1. Si-Si bond cleavage in SiH₂(OH)-SiH(SiH₃)₂ (a cluster model of silicon) by HF in aqueous solution, 3 extra explicit H2O, [etchant] = 1 M, associative pathway: ωB97M-V/SMD//B3LYP-D4 (remark: this method missed its lab check) relative electronic energy of the pre-reactive complex (separated reactants set to zero) -34.2 kJ mol⁻¹, E_elec rel. to isolated reactants (TS1, Si-F formation/H transfer) -8.1 kJ mol⁻¹, electronic energy of formation of the first intermediate (adduct) from the isolated reactants -16.7 kJ mol⁻¹, E_elec of the Si–Si cleavage transition state TS2 relative to the sum of the isolated reactant energies 6.5 kJ mol⁻¹, relative electronic energy of the second intermediate (bond cleaved, new group at the center, separated reactants set to zero) -3.4 kJ mol⁻¹, electronic energy of the third transition state (3 hydrogen transfers) with respect to the isolated reactants 9.7 kJ mol⁻¹
2. breaking of the Si-Ge bond in a cluster model of SiGe, SiH₂(OH)-GeH₃, on reaction with OH⁻ in the aqueous phase, 3 extra explicit H2O, [etchant] = 1 M, associative pathway: ωB97M-V/SMD//B3LYP-D4 (remark: this method missed its lab check) relative electronic energy of the pre-reactive complex (separated reactants set to zero) -74.2 kJ mol⁻¹, electronic energy of the first transition state (Si-O bond formation) relative to the separated reactants -28.1 kJ mol⁻¹, electronic energy of formation of the first intermediate (adduct) from the isolated reactants -65.8 kJ mol⁻¹, Eel(TS2, Si–Ge cleavage) − Eel(separated reactants) -62.3 kJ mol⁻¹, relative electronic energy of the second intermediate (bond cleaved, new group at the center, separated reactants set to zero) -102.9 kJ mol⁻¹, ΔE(TS3, H transfer) relative to isolated reactants -71.8 kJ mol⁻¹
3. Si–Si bond rupture on H₂O attack in aqueous medium (silicon represented by the cluster Si(SiH₃)₂(OH)–SiH₃), model with 2 extra explicit waters, reacting directly in pure water without forming an adduct: ωB97M-V/SMD//B3LYP-D4 (remark: this method missed its lab check) relative electronic energy of the pre-reactive complex (separated reactants set to zero) -39.2 kJ mol⁻¹, electronic energy of the transition state relative to the separated reactants (Si-O forms, Si-Si breaks and 4 H transfers) 70.2 kJ/mol, ΔE_elec of the product complex vs. separated reactants -116.3 kJ mol⁻¹
4. the aqueous cleavage of the Si-O bond of SiH-O at a corner of the cage Si4O6, whose other corners bear H (a cluster model of hydrogen silsesquioxane) by water, 3 further explicit waters, in pure water, associative path: ωB97M-V/SMD//B3LYP-D4 (remark: this method missed its lab check) relative electronic energy of the pre-reactive complex (separated reactants set to zero) -20.3 kJ mol⁻¹, electronic energy of formation of the first intermediate (adduct) from the isolated reactants -25.3 kJ mol⁻¹, second-step (2 H transfers) transition-state electronic energy relative to the reactants at infinite separation 4.3 kJ mol⁻¹, INT2 (adduct) electronic energy relative to infinitely separated reactants 3.2 kJ mol⁻¹, electronic energy of the third transition state relative to the separated reactants (Si-O breaks and 2 H transfers) 8.6 kJ/mol, ΔE_elec of the product complex vs. separated reactants -98.3 kJ mol⁻¹
5. water-induced Si–N bond scission in aqueous Si(CH₃)₂(NH₂)-NHSiH₃ (a molecular model of SiCN), model with 3 extra explicit waters, reacting directly in pure water without forming an adduct: ωB97M-V/SMD//B3LYP-D4 (remark: this method missed its lab check) relative electronic energy of the pre-reactive complex (separated reactants set to zero) -32.7 kJ mol⁻¹, electronic energy of the transition state relative to the separated reactants (Si-O forms, Si-N breaks and H transfer) 65.5 kJ/mol, ΔE_elec of the product complex vs. separated reactants -66.0 kJ mol⁻¹
6. the aqueous cleavage of the Ta-O bond of TaO(OH)2-OTaO(OH)2 (a cluster model of Ta2O5) by acid hydrolysis with H3O⁺, 3 further explicit waters, etchant at 1 mol/L, hydrolysis: ωB97M-V/SMD//B3LYP-D4 (remark: this method missed its lab check; includes the metal's uptake of water; the metal may hold too few waters; forms with a further bridge, which can be much lower, were left out) relative electronic energy of the pre-reactive complex (separated reactants set to zero) -158.1 kJ mol⁻¹, electronic activation energy ΔE‡ for breaking the Ta–O bond, referenced to infinitely separated reactants -80.8 kJ mol⁻¹, ΔE_elec of the product complex vs. separated reactants -83.1 kJ mol⁻¹
7. aqueous cleavage of the Ge-S bond of Ge(OH)3-SGeH3 (a cluster model of sulfur-passivated germanium) by water, 3 additional explicit water molecules, pure water, associative mechanism: ωB97M-V/SMD//B3LYP-D4 (remark: this method missed its lab check) relative electronic energy of the pre-reactive complex (separated reactants set to zero) -41.2 kJ mol⁻¹, electronic energy of TS1 (Ge–O bond formation and 2 H transfers) relative to the separated reactants 18.1 kJ mol⁻¹, electronic energy of the adduct intermediate relative to the separated reactants 8.7 kJ mol⁻¹, Eel(TS2, Ge–S cleavage) − Eel(separated reactants) 26.1 kJ mol⁻¹, ΔE_elec of the product complex vs. separated reactants -12.7 kJ mol⁻¹
8. Si–H oxidation reaction between Si(OH)F₂-H and CH3C(O)OOH in water, 1 M etchant, +3 explicit H2O, multi-step oxidation: ωB97M-V/SMD//B3LYP-D4 (remark: this method missed its lab check) relative electronic energy of the pre-reactive complex (separated reactants set to zero) -32.4 kJ mol⁻¹, E_elec rel. to isolated reactants (TS1, Si-O formation/H transfer) -11.2 kJ mol⁻¹, electronic energy of formation of the first intermediate (adduct) from the isolated reactants -29.7 kJ mol⁻¹, ΔE(TS2, H transfer) relative to separated reactants -14.8 kJ mol⁻¹, INT2 (adduct) electronic energy relative to infinitely separated reactants -18.8 kJ mol⁻¹, electronic energy of TS3 (Si–O bond formation) relative to separated reactants -9.9 kJ mol⁻¹
9. aqueous-phase Ge–O bond-breaking reaction between H₃PO₄ and GeH₃-OH, 3 extra explicit H2O, [etchant] = 1 M, associative pathway: ωB97M-V/SMD//B3LYP-D4 (remark: this method missed its lab check) relative electronic energy of the pre-reactive complex (separated reactants set to zero) -42.5 kJ mol⁻¹, electronic energy of TS1 (Ge–O bond formation and 2 H transfers) relative to the separated reactants 2.3 kJ mol⁻¹, electronic energy of the adduct intermediate relative to the separated reactants -4.2 kJ mol⁻¹, ΔE(TS2, Ge–O cleavage + H transfer) vs. separated reactants 0.8 kJ mol⁻¹
10. the aqueous cleavage of the Ge-Si bond of Ge(SiH3)(OH)2-SiH3 (a cluster model of SiGe) by two HF, 3 further explicit waters, etchant at 1 mol/L, its parts already together, direct path with no adduct: ωB97M-V/SMD//B3LYP-D4 (remark: this method missed its lab check) relative electronic energy of the pre-reactive complex (separated reactants set to zero) -38.0 kJ mol⁻¹, electronic energy of the first transition state relative to the separated reactants (Ge-F forms and Ge-Si breaks) 92.0 kJ/mol, Eel(INT, bond broken, new group on the center) − Eel(separated reactants) 89.3 kJ mol⁻¹, second-step (2 H transfers) transition-state electronic energy relative to the reactants at infinite separation 98.1 kJ mol⁻¹, ΔE_elec of the product complex vs. separated reactants -72.1 kJ mol⁻¹
11. breaking of the Ge-S bond in a cluster model of GeS₂, GeH₂(OH)-SGeH₃, on reaction with OH⁻ in the aqueous phase, 3 extra explicit H2O, [etchant] = 1 M, associative pathway: ωB97M-V/SMD//B3LYP-D4 (remark: this method missed its lab check) relative electronic energy of the pre-reactive complex (separated reactants set to zero) -57.9 kJ mol⁻¹, E_elec rel. to isolated reactants (TS1, Ge-O formation/H transfer) -20.5 kJ mol⁻¹, electronic energy of the adduct intermediate relative to the separated reactants -55.5 kJ mol⁻¹, ΔE_elec of the product complex vs. separated reactants -80.2 kJ mol⁻¹
12. In–As bond cleavage in In(OH)₂(H₂O)-AsH₂ (a cluster model of InAs) by H₂SO₄ in aqueous solution, 3 additional explicit water molecules, 1 M preassociated etchant, incoming ligand binds to the metal first: ωB97M-V/SMD//B3LYP-D4 (remark: this method missed its lab check; includes the metal's uptake of water; the metal may hold too few waters) relative electronic energy of the pre-reactive complex (separated reactants set to zero) -169.9 kJ mol⁻¹, Eel(INT1, bond intact, new non-water group on the metal) − Eel(separated reactants) -176.5 kJ mol⁻¹, second-step (2 H transfers) transition-state electronic energy relative to the reactants at infinite separation -69.1 kJ mol⁻¹, electronic energy of the second intermediate (bond intact, new non-water ligand on the metal) relative to separated reactants -129.8 kJ mol⁻¹, electronic energy of TS3 (In–O bond formation) relative to separated reactants -114.8 kJ mol⁻¹, electronic energy of the third intermediate relative to the separated reactants (with the bond whole and a new group other than water on the metal) -120.7 kJ/mol
13. hydrolytic cleavage of the tungsten–oxygen bond of the WO₃ model compound WO₂(OH)-OWO₂OH by H₃O⁺ in aqueous acid, 3 additional explicit water molecules, 1 M etchant, hydrolysis: ωB97M-V/SMD//B3LYP-D4 (remark: this method missed its lab check; probably too high, as the hydronium must stay beside the bond; includes the metal's uptake of water; the metal may hold too few waters; forms with a further bridge, which can be much lower, were left out) relative electronic energy of the pre-reactive complex (separated reactants set to zero) -82.2 kJ mol⁻¹, electronic activation energy ΔE‡ for breaking the W–O bond, referenced to infinitely separated reactants -37.4 kJ mol⁻¹, ΔE_elec of the product complex vs. separated reactants -27.4 kJ mol⁻¹
14. breaking of the Si-O bond in a cluster model of SiO₂, Si(OH)₂F-OSiH₃, on reaction with NH₂O⁻ in the aqueous phase, 3 extra explicit H2O, [etchant] = 1 M, associative pathway: ωB97M-V/SMD//B3LYP-D4 (remark: this method missed its lab check) relative electronic energy of the pre-reactive complex (separated reactants set to zero) -109.5 kJ mol⁻¹, electronic energy of the first transition state (Si-O bond formation) relative to the separated reactants -82.0 kJ mol⁻¹, electronic energy of the adduct intermediate relative to the separated reactants -113.0 kJ mol⁻¹, Eel(TS2, Si–O cleavage) − Eel(separated reactants) -50.5 kJ mol⁻¹, ΔE_elec of the product complex vs. separated reactants -86.9 kJ mol⁻¹
15. breaking of the Si-Ge bond in a cluster model of SiGe, SiH(GeH₃)(SiH₃)-GeH₃, on reaction with HF₂⁻ in the aqueous phase, 3 extra explicit H2O, [etchant] = 1 M, associative pathway: ωB97M-V/SMD//B3LYP-D4 (remark: this method missed its lab check) relative electronic energy of the pre-reactive complex (separated reactants set to zero) -24.8 kJ mol⁻¹, electronic energy of the first transition state (Si-F bond formation) relative to the separated reactants 4.0 kJ mol⁻¹, electronic energy of formation of the first intermediate (adduct) from the isolated reactants -1.4 kJ mol⁻¹, relative electronic energy of the second intermediate (bond cleaved, new group at the center, separated reactants set to zero) 26.2 kJ mol⁻¹, electronic energy of the third transition state (2 hydrogen transfers) with respect to the isolated reactants 52.4 kJ mol⁻¹, ΔE_elec of the product complex vs. separated reactants -88.7 kJ mol⁻¹
16. aqueous cleavage of the Si-O bond of Si(OH)-O at a corner of the cube Si8O12, whose other corners bear H (a cluster model of SiO2) by F⁻, 3 extra explicit H2O, [etchant] = 1 M, associative pathway: ωB97M-V/SMD//B3LYP-D4 (remark: this method missed its lab check) relative electronic energy of the pre-reactive complex (separated reactants set to zero) -93.5 kJ mol⁻¹, electronic energy of the first transition state (Si-F bond formation) relative to the separated reactants 40.5 kJ mol⁻¹, electronic energy of the adduct intermediate relative to the separated reactants -83.5 kJ mol⁻¹, Eel(TS2, Si–O cleavage) − Eel(separated reactants) -17.5 kJ mol⁻¹, ΔE_elec of the product complex vs. separated reactants -45.2 kJ mol⁻¹